Q: What does Boltzmann equation in r²SCAN+rVV10, with Pb's mass set to 118.7 give for tetragonal In2PbTe (space group I-42d, no. 122) (temperature: 300, mass of: Pb, mass: 118.7) (remark: without scattering by electrons; metallic, and in good metals electrons carry most of the heat; the lattice part leaves out scattering by electrons, so may be too high)?
A: The orientation-averaged phonon thermal conductivity at 300 K from the Boltzmann transport equation using r²SCAN and a modified mass for one element is 1.38 W m⁻¹ K⁻¹, the phonon thermal conductivity κ_ph in the highest-κ direction at 300 K, from the Boltzmann equation with r2SCAN and a modified mass for one element is 1.42 W m⁻¹ K⁻¹, the smallest principal component of the lattice thermal conductivity tensor at 300 K from the Boltzmann transport equation with r²SCAN and a modified mass for one element is 1.30 W m⁻¹ K⁻¹, the ratio of maximum to minimum directional lattice thermal conductivity at 300 K from the Boltzmann transport equation with r2SCAN and an altered atomic mass for one element is 1.09, the κ_lat (avg., isotopically pure, 300 K, r2SCAN-BTE, mass of one element modified) is 1.38 W m⁻¹ K⁻¹ and the r2SCAN phonon thermal conductivity in the a direction at 300 K from Boltzmann transport theory with one element's mass artificially altered is 1.42 W m⁻¹ K⁻¹.